{"formula": "K4ZnCdPbSn", "sg": "Cm, no. 8", "xc": "HSE", "mean K–neighbor distance (15 nearest neighbors) [Å]": 4.041}